First-principles data

Q: What does ωB97M-V//ωB97X-D3(BJ) give for gaseous InH3(PMe3) (name: trihydrido(trimethylphosphine)indium)?
A: The H 1s contribution to the orbital from which the electron is removed in vertical ionisation is 63 %, the In 5p contribution to the orbital from which the electron is removed in vertical ionisation is 28 %, the fraction of the orbital vacated by vertical ionization not spanned by the occupied free-atom shells is 4 % and the r_rms (ionized orbital, vertical ionization) is 1.8 Å.